DFT results

crystal; case; method; remark; initial-state ΔBE(O 1s) vs. the O mean in the defect-free film [eV]; initial-state O 1s core-level shift (CLS) from the same atom's binding energy in the pristine structure [eV]
amorphous InGaZnO4; "O atom (bonded to 1 In, 1 Ga and 1 Zn; 3.97 Å from the defect) at an O vacancy holding one H (charge +1; as H on metal; the missing O was bonded to 2 In, 1 Ga and 1 Zn; nearest metals In at 2.0 Å, Zn at 2.1 Å, Ga at 2.2 Å, In at 2.8 Å and Zn at 3.2 Å)"; r²SCAN; "not checked against measurements; a learned potential made the glass; without the cell's charged background, about 0.2 eV higher per unit of positive charge; with the core hole its sign may differ"; -0.58; 0.00